First-principles data

r2SCAN+rVV10 predicts that the reaction Me* → CH2* + H* (ligand's decomposition on a metal; following CH4 → Me* + H) on clean tungsten (110) surface (1.13 nm² cell) has a d(C–H) at the TS (bond cleaved) of 1.57 Å and a lower bound on the imaginary frequency of the transition state of 1106 cm^-1.

r2SCAN+rVV10 gives the reaction CH3* + H* → CH4(g) (recombinative desorption) at two bonded surface atoms (Ga-CH3 and N-H) on otherwise clean GaN(10-10), with one Si atom in the nearest like top site that isn't bonded to the site (1.32 nm² cell) a R(C-H) in the transition-state geometry, new bond of 1.37 Å, a d(Ga–C) at the TS (bond cleaved) of 2.18 Å, a d(N–H) at the TS (bond cleaved) of 1.46 Å and a lower bound on the imaginary frequency of the transition state of 1512 cm^-1.

r2SCAN+rVV10 predicts that the reaction NMe2* → MeN=CH2* + H* (ligand's decomposition on a metal; following HNMe2 → NMe2* + H) on clean cobalt (0001) surface (0.84 nm² cell) has a d(C–H) at the TS (bond cleaved) of 1.49 Å and a lower bound on the imaginary frequency of the transition state of 938 cm^-1.